Calculated properties

* CdI2-type hafnium disulfide, 2D form, 3 monolayers: r2SCAN+D3(BJ) electron effective mass 0.47 mₑ